{"formula": "NH2-terminated α-cristobalite SiO2(101) (4.9 NH2/nm²)", "case": "band of the N-H stretch of weakly hydrogen-bonded NH2 bonded to Hf and Si (the higher in wavenumber of 2 such; one mode per cell) at the reacting site after the step N-H* + Hf(NEtMe)4 → N-Hf(NEtMe)3* + HNEtMe, supercell cross-section 1.6 nm²", "xc": "rev-vdW-DF2", "remark": "not checked against measurements; one of several forms of this termination; the product may have lower forms", "out-of-plane IR intensity per cell [km/mol]": 18}
{"formula": "otherwise H-covered Si(110)", "case": "band of the Si-H stretch of SiH bonded to three Si (2 modes per cell) beside the reacting site before the step Ge2H6(g) → GeH3* + GeH3* (at two bonded surface atoms (bare Ge and bare Ge)), 1.3 nm² cell", "xc": "rev-vdW-DF2", "remark": "not checked against measurements", "out-of-plane IR intensity per cell [km/mol]": 20}